Compound	Symmetry	Case	Theory	Remark	Result
gaseous Si(NMe2)3(OiPr)	-	name: tris(dimethylamino)(isopropoxy)silane	r2SCAN-D4//ωB97X-D3(BJ)	not checked against measurements	first vertical ionization energy 7.04 eV; adiabatic IP 6.70 eV
isolated neutral Mn–Zn diatomic system	-	lowest electronic state found, head-on collision, by centre-of-mass energy	scalar-relativistic MP2	not checked against measurements; less sure, as one determinant describes the pair poorly	distance of closest approach r0 at E = 3 eV 1.963 Å; distance of closest approach r0 at E = 30 eV 1.270 Å
gas-phase reaction InH2F → InH + HF	-	-	ωB97M-V//PBE0-D3(BJ)	not checked against measurements	ΔH‡_298K for a single step 182.5 kJ/mol; one-step activation free energy at 298 K and 1 bar 181 kJ/mol; one-step activation free energy at 500 K and 1 bar 180 kJ/mol; one-step activation free energy at 700 K and 1 bar 180 kJ/mol
non-crystalline In-Zn oxide of metal composition In:Zn = 1:3	-	Zn atom (bonded to 4 O; 3.62 Å from the defect) at an O vacancy holding two H (charge 0; as two H on metals; the missing O was bonded to 3 In and 1 Zn; nearest metals In at 2.1 Å, Zn at 2.1 Å, In at 2.2 Å, In at 2.6 Å and Zn at 2.9 Å)	DFT (r2SCAN)	not checked against measurements; a learned potential made the glass; with the core hole its sign may differ	initial-state Zn 1s core-level binding energy shift relative to the Zn average in the defect-free film 0.13 eV; initial-state contribution to the Zn 1s binding energy shift, referenced to the same atom with no defect present -0.08 eV
CaZn2Al2	I4/mmm, No. 139	-	LAK	not checked against measurements	ballistic conductance per unit area across the (001) plane 0.573 ×10¹⁵ S/m²; ballistic conductance per unit area across the (100) plane 0.633 ×10¹⁵ S/m²; ballistic conductance per unit area across the (110) plane 0.635 ×10¹⁵ S/m²; ballistic conductance per unit area across the (101) plane 0.658 ×10¹⁵ S/m²; ballistic conductance per unit area across the (111) plane 0.643 ×10¹⁵ S/m²; direction-averaged specific Sharvin conductance 0.639 ×10¹⁵ S/m²
gaseous [V(vinyl)4]2	-	-	PBE0-D3(BJ)	a ground state's spin is unsure; a species has a lower, rearranged form	dipole moment μ 1.12 D; energy of the highest occupied molecular orbital -5.94 eV; calculated HOMO-LUMO energy gap 3.06 eV; E_ZPVE 873.5 kJ/mol; standard entropy S° at 298 K 722 J/(mol K); wavenumber of the strongest IR-active mode in the harmonic approximation 497 cm^-1
Ge-doped t-ZrO2 (P42/nmc, 6.25% Ge on cation sites)	-	clamped to the polar phase's (111) plane at +3% biaxial strain, in its own lowest orientation, one quasi-random Zr30Ge2O64 cell	DFT (LDA)	the same calculation in r2SCAN+rVV10 missed its lab check; the tetragonal cell is distorted, and is tetragonal only on average	total energy minus that of the monoclinic film -4.3 meV per formula unit
Ru substituting for one Rh atom at a depth of 3.7 Å in Rh(100)	-	-	r2SCAN+rVV10 on rescaled rev-vdW-DF2 geometries	the same calculation in rev-vdW-DF2 missed its lab check on pure metals	E_f(Ru_Rh) with respect to solid Ru and Rh 0.07 eV
bare W(110)	-	reaction MoCl5 → MoCl4* + Cl* at a full inhibitor layer of 1-hexyne (bound by BuCCH → C6H9* + ½ H2; 5.4 per nm²), less one molecule per cell,, 1.48 nm² cell	r2SCAN+rVV10	not checked against measurements; other bonds change too; the inhibitors move aside, over an unknown barrier	energy change of reaction from isolated reactants to adsorbed products -1.02 eV
amorphous phase of In-Ga-Zn-O with 2:1:3 cation stoichiometry	-	In atom (bonded to 5 O; 2.89 Å from the defect) at interstitial H (charge +1; as a hydroxyl; nearest metals Zn at 2.3 Å, Zn at 2.4 Å, Ga at 2.5 Å, In at 2.9 Å and In at 2.9 Å)	DFT (r2SCAN)	not checked against measurements; a learned potential made the glass; without the cell's charged background, about 0.2 eV higher per unit of positive charge; with the core hole its sign may differ	initial-state In 1s core-level binding energy shift relative to the In average in the defect-free film -0.15 eV; initial-state contribution to the In 1s binding energy shift, referenced to the same atom with no defect present 0.08 eV
thermal ALD of CuAl2 on Al-terminated θ-CuAl2(001) from Cu(hfac)2, then AlI3, then H2	-	doses: 10 Pa for 2 s then 100 Pa for 10 s then 100 Pa for 10 s, with 5 s purges, hfac: hexafluoroacetylacetonate	a mean-field microkinetic model on optB88-vdW//rev-vdW-DF2 (worse than guessing on published processes)	this model missed its lab check; the precursor already loosens a ligand as it lands; the model has no sink for the precursor's carbon, so any that stays limits growth; saturation is unsure, as dense layers rebuild the surface; no growth of CuAl2, with solid Al2O3 favoured; that may be false, as this functional puts deposition too far uphill; not yet steady	net Al deposition per ALD cycle at 200 °C 0.00 atoms/nm²; net Cu deposition per ALD cycle at 200 °C 0.00 atoms/nm²
(0001) face of ruthenium with 25% of its hcp hollows filled by oxygen in a 2×2 superstructure	-	surface Ru atom (bonded to O and 9 Ru, and to W of the adsorbate; 1.2 Å below the adsorbate-free surface's top heavy atom) beside reacted WOCl4 (split into Cl3OW (on O and Ru) and Cl (on Ru)), coverage 0.99 per nm²	RPBE ΔSCF on r2SCAN+rVV10 geometries	its lab check passed, but had no case like this; other products may be lower	Ru 3d5/2 core-electron binding energy (CEBE) from EF on a scale anchored to one measured line 280.09 eV; Ru 3d5/2 BE shift from the substrate signal 0.09 eV
monoclinic HfO2	-	Fe interstitial defect, charge +3, spin 3/2, about Ci symmetry, nucleus: O with 1 Fe at 1.81 Å and 3 Hf at 2.19 to 2.29 Å, 1.81 Å from the atom with the most spin, mean of 2 alike	hybrid DFT (HSE06)	-	¹⁷O principal hyperfine coupling constant (smallest in magnitude) -3.76 MHz; intermediate-magnitude principal value of the ¹⁷O hyperfine tensor 4.07 MHz; ¹⁷O A-tensor eigenvalue of largest magnitude -8.72 MHz; core correction A1c to the ¹⁷O Fermi-contact hyperfine coupling 2.78 MHz
Al2NiSc	Cmcm	(001) top surface, current in that plane and perpendicular to [100], single crystal with fully diffuse surfaces	r2SCAN + a Boltzmann size-effect model	not checked against measurements; its bulk resistivity comes from a calculation that missed its lab check	square-wire resistivity at 295 K and 5 nm linewidth 39.2 uOhm cm; square-wire resistivity at 295 K and 10 nm linewidth 30.8 uOhm cm; square-wire resistivity at 295 K and 20 nm linewidth 26.1 uOhm cm
junction of amorphous HfO2 and amorphous SiO2 between TiN(001) slabs with its oxygen content raised by 1.7 atoms per square nanometer	-	added O atom (bonded to 1 Ti at 2.02 Å and 2 Hf at 2.08 to 2.09 Å; 2.0 Å into the amorphous HfO2 from the electrode's outer plane) at interstitial O (2.0 Å into the amorphous HfO2 from the electrode's outer plane) in a stack	PBEsol ΔSCF on r2SCAN geometries	atoms' shifts narrowly missed their lab check; one small model of the interface; includes a wider rearrangement of the stack; atoms move off their sites; the oxide's binding energies are probably too high	BE(O 1s) from the Fermi level after calibration against a single measured line 530.61 eV
a-SiO2 with 4.1 surface OH sites per nm²	-	band of the Si-O stretch of O bonded to Hf and Si (mixed with the symmetric Hf-O stretch of O bonded to Hf and Si; motion of the slab's own bonds; the highest in wavenumber of 3 such; one mode per cell) at the reacting site after the step O-H* + (O)2HfCl2* → (O)3HfCl* + HCl (earlier: HfCl4 binds at O-H and loses Cl as HCl, then the grafted group loses Cl as HCl to another O-H), 1.5 nm² cell	DFT (PBEsol)	not checked against measurements; one small patch, and a learned potential made the glass; the product may have lower forms	out-of-plane IR intensity per cell 360 km/mol